Computed values

compound; symmetry; method; E_f [eV atom⁻¹]
tetragonal Ac3SiN4F; I4/mcm; r2SCAN meta-GGA; -1.86